Simulation summary

A cadmium-on-tellurium antisite in zinc blende CdTe (q = 0) was studied in DFT-r2SCAN (remark: such values missed their lab check, which had only other elements), where its initial-state Cd 3d binding-energy shift from the perfect crystal (mean over 2 atoms 4.7 Å from the defect's centre) equals -0.05 eV, its initial-state Te 3d binding-energy shift from the perfect crystal (mean over 2 atoms 4.7 Å from the defect's centre) equals 0.12 eV, its initial-state Cd 3d binding-energy shift from the perfect crystal (mean over 2 atoms 4.9 Å from the defect's centre) equals -0.06 eV, its initial-state Te 3d binding-energy shift from the perfect crystal (one atom 5.5 Å from the defect's centre) equals 0.05 eV and its initial-state Cd 3d binding-energy shift from the perfect crystal (one atom 5.5 Å from the defect's centre) equals -0.04 eV.